{"formula": "Cu3Au-type TaIr₃", "case": "no grain boundaries, completely diffuse surface scattering, orientation average", "xc": "r2SCAN + a Boltzmann size-effect model", "remark": "not checked against measurements; its bulk resistivity comes from a calculation that missed its lab check", "square-wire resistivity at 295 K (5 nm wide) [μΩ cm]": 34.9, "square-wire resistivity at 295 K (10 nm wide) [μΩ cm]": 21.6, "square-wire resistivity at 295 K (20 nm wide) [μΩ cm]": 14.7, "square-wire resistivity at 295 K (50 nm wide) [μΩ cm]": 10.5}
{"formula": "RhTe", "sg": "P63/mmc", "case": "(0001) top surface, current in that plane and perpendicular to [11-20], single crystal with fully diffuse surfaces", "xc": "r2SCAN + a Boltzmann size-effect model", "remark": "not checked against measurements; its bulk resistivity comes from a calculation that missed its lab check", "square-wire resistivity at 295 K (5 nm wide) [μΩ cm]": 57.0, "square-wire resistivity at 295 K (10 nm wide) [μΩ cm]": 41.9, "square-wire resistivity at 295 K (20 nm wide) [μΩ cm]": 34.6}
{"formula": "nickeline (NiAs)", "sg": "P6₃/mmc, #194", "case": "(112̄0) single crystal, in-plane transport perpendicular to [0001], fully diffuse surface scattering (p = 0)", "xc": "r2SCAN + a Boltzmann size-effect model", "remark": "not checked against measurements; its bulk resistivity comes from a calculation that missed its lab check; the lattice has imaginary phonons at 295 K in one or more functionals", "square-wire resistivity at 295 K (5 nm wide) [μΩ cm]": 36.2, "square-wire resistivity at 295 K (10 nm wide) [μΩ cm]": 25.3, "square-wire resistivity at 295 K (20 nm wide) [μΩ cm]": 20.0}
{"formula": "CsCl-type TiRe", "case": "monocrystalline with (001) top facet, current flow along [100], zero surface specularity", "xc": "r2SCAN + a Boltzmann size-effect model", "remark": "not checked against measurements; its bulk resistivity comes from a calculation that missed its lab check", "square-wire resistivity at 295 K (5 nm wide) [μΩ cm]": 19.3, "square-wire resistivity at 295 K (10 nm wide) [μΩ cm]": 12.8, "square-wire resistivity at 295 K (20 nm wide) [μΩ cm]": 9.53}
{"formula": "L10 TiGa", "case": "(001) single crystal, in-plane transport perpendicular to [100], fully diffuse surface scattering (p = 0)", "xc": "r2SCAN + a Boltzmann size-effect model", "remark": "not checked against measurements; its bulk resistivity comes from a calculation that missed its lab check", "square-wire resistivity at 295 K (5 nm wide) [μΩ cm]": 21.4, "square-wire resistivity at 295 K (10 nm wide) [μΩ cm]": 16.7, "square-wire resistivity at 295 K (20 nm wide) [μΩ cm]": 14.3}
{"formula": "hcp Pb", "case": "monocrystalline with (112̄0) top facet, current flow along [0001], zero surface specularity", "xc": "r2SCAN + a Boltzmann size-effect model", "remark": "not checked against measurements; the phonons aren't converged; the lattice has imaginary phonons at 295 K in one or more functionals", "square-wire resistivity at 295 K (5 nm wide) [μΩ cm]": 34.2, "square-wire resistivity at 295 K (10 nm wide) [μΩ cm]": 29.8, "square-wire resistivity at 295 K (20 nm wide) [μΩ cm]": 27.3}
{"formula": "ε-Ti₂N", "sg": "P4₂/mnm, #136", "case": "(110) single crystal, in-plane transport perpendicular to [001], fully diffuse surface scattering (p = 0)", "xc": "r2SCAN + a Boltzmann size-effect model", "remark": "not checked against measurements; its bulk resistivity comes from a calculation that missed its lab check", "square-wire resistivity at 295 K (5 nm wide) [μΩ cm]": 80.4, "square-wire resistivity at 295 K (10 nm wide) [μΩ cm]": 58.3, "square-wire resistivity at 295 K (20 nm wide) [μΩ cm]": 47.3}
{"formula": "MgAg2Cd", "sg": "Fm-3m", "case": "averaged over orientations, single crystal with fully diffuse surfaces", "xc": "PBEsol + a Boltzmann size-effect model", "remark": "not checked against measurements; its bulk resistivity comes from a calculation that missed its lab check", "square-wire resistivity at 295 K (5 nm wide) [μΩ cm]": 22.3, "square-wire resistivity at 295 K (10 nm wide) [μΩ cm]": 13.4, "square-wire resistivity at 295 K (20 nm wide) [μΩ cm]": 8.83, "square-wire resistivity at 295 K (50 nm wide) [μΩ cm]": 6.08}
{"formula": "Cu₂Al₃", "sg": "P3̄m1, #164", "case": "(0001) single crystal, in-plane transport perpendicular to [112̄0], fully diffuse surface scattering (p = 0)", "xc": "r2SCAN + a Boltzmann size-effect model", "remark": "not checked against measurements; its bulk resistivity comes from a calculation that missed its lab check", "square-wire resistivity at 295 K (5 nm wide) [μΩ cm]": 34.6, "square-wire resistivity at 295 K (10 nm wide) [μΩ cm]": 20.3, "square-wire resistivity at 295 K (20 nm wide) [μΩ cm]": 13.0}
{"formula": "rocksalt YS", "case": "monocrystalline with (111) top facet, current flow along [101̄], zero surface specularity", "xc": "r2SCAN + a Boltzmann size-effect model", "remark": "not checked against measurements; its bulk resistivity comes from a calculation that missed its lab check", "square-wire resistivity at 295 K (5 nm wide) [μΩ cm]": 43.7, "square-wire resistivity at 295 K (10 nm wide) [μΩ cm]": 33.0, "square-wire resistivity at 295 K (20 nm wide) [μΩ cm]": 28.0}
{"formula": "D022 TaPd₃", "case": "monocrystalline with (001) top facet, current flow along [100], zero surface specularity", "xc": "r2SCAN + a Boltzmann size-effect model", "remark": "not checked against measurements; its bulk resistivity comes from a calculation that missed its lab check", "square-wire resistivity at 295 K (5 nm wide) [μΩ cm]": 27.8, "square-wire resistivity at 295 K (10 nm wide) [μΩ cm]": 19.1, "square-wire resistivity at 295 K (20 nm wide) [μΩ cm]": 14.2}
{"formula": "L21 ScCu₂In", "case": "(111) single crystal, in-plane transport perpendicular to [101̄], fully diffuse surface scattering (p = 0)", "xc": "r2SCAN + a Boltzmann size-effect model", "remark": "not checked against measurements; its bulk resistivity comes from a calculation that missed its lab check", "square-wire resistivity at 295 K (5 nm wide) [μΩ cm]": 41.3, "square-wire resistivity at 295 K (10 nm wide) [μΩ cm]": 27.5, "square-wire resistivity at 295 K (20 nm wide) [μΩ cm]": 20.5}
{"formula": "YIr2Si2", "sg": "I4/mmm", "case": "(110) top surface, current along [1-11], single crystal with fully diffuse surfaces", "xc": "r2SCAN + a Boltzmann size-effect model", "remark": "not checked against measurements; its bulk resistivity comes from a calculation that missed its lab check", "square-wire resistivity at 295 K (5 nm wide) [μΩ cm]": 39.8, "square-wire resistivity at 295 K (10 nm wide) [μΩ cm]": 27.3, "square-wire resistivity at 295 K (20 nm wide) [μΩ cm]": 20.8}
{"formula": "Au2Be", "sg": "I4/mmm", "case": "(111) top surface, current in that plane and perpendicular to [1-10], single crystal with fully diffuse surfaces", "xc": "r2SCAN + a Boltzmann size-effect model", "remark": "not checked against measurements; its bulk resistivity comes from a calculation that missed its lab check", "square-wire resistivity at 295 K (5 nm wide) [μΩ cm]": 23.0, "square-wire resistivity at 295 K (10 nm wide) [μΩ cm]": 15.5, "square-wire resistivity at 295 K (20 nm wide) [μΩ cm]": 11.7}
{"formula": "Nb₂AlC MAX phase", "sg": "P6₃/mmc, #194", "case": "monocrystalline with (0001) top facet, current flow along [112̄0], zero surface specularity", "xc": "r2SCAN + a Boltzmann size-effect model", "remark": "not checked against measurements; its bulk resistivity comes from a calculation that missed its lab check", "square-wire resistivity at 295 K (5 nm wide) [μΩ cm]": 25.5, "square-wire resistivity at 295 K (10 nm wide) [μΩ cm]": 18.7, "square-wire resistivity at 295 K (20 nm wide) [μΩ cm]": 15.2}
{"formula": "ScNi", "sg": "Pm3̄m, #221", "case": "monocrystalline with (111) top facet, current flow along [101̄], zero surface specularity", "xc": "r2SCAN + a Boltzmann size-effect model", "remark": "not checked against measurements; its bulk resistivity comes from a calculation that missed its lab check", "square-wire resistivity at 295 K (5 nm wide) [μΩ cm]": 23.7, "square-wire resistivity at 295 K (10 nm wide) [μΩ cm]": 15.8, "square-wire resistivity at 295 K (20 nm wide) [μΩ cm]": 11.8}